First-principles data

With DFT (r2SCAN), we obtain for Li2SrSnO4 [I-42m] a NN Sn–O separation of 1.97 Å, a NN Li–O separation of 2.03 Å and a NN Sr–O separation of 2.50 Å.
Calculations on CsBi3S5 [Pnma, #62] with r²SCAN+rVV10 yield a NN Bi–S separation of 2.62 Å and a NN Cs–S separation of 3.43 Å.
With DFT (r2SCAN), we obtain for Ni5Ru [Pmmn, #59] a Ni–Ni nearest-neighbor distance of 2.47 Å and a NN Ni–Ru separation of 2.51 Å.
With r²SCAN+rVV10, we obtain for Na3Nd3ZrSe8 [R-3m, #166] a NN Zr–Se separation of 2.74 Å, a NN Nd–Se separation of 2.93 Å and a NN Na–Se separation of 2.99 Å.
Calculations on Mg2RuGa3 [R-3m, #166] with DFT (r2SCAN) yield a NN Ru–Ga separation of 2.56 Å and a NN Mg–Ga separation of 2.94 Å.
Calculations on NbOF3 [P212121, #19] with DFT (r2SCAN) yield a NN Nb–O separation of 1.80 Å and a NN Nb–F separation of 1.86 Å.
Calculations on Y2Pt4InSi3 [P-4m2, #115] with DFT (r2SCAN) yield a NN Pt–Si separation of 2.33 Å, a NN Pt–In separation of 2.63 Å and a NN Y–Pt separation of 3.15 Å.
Calculations on EuPaP2 [R-3m, #166] with DFT (r2SCAN) yield a NN Pa–P separation of 2.81 Å and a NN Eu–P separation of 2.97 Å.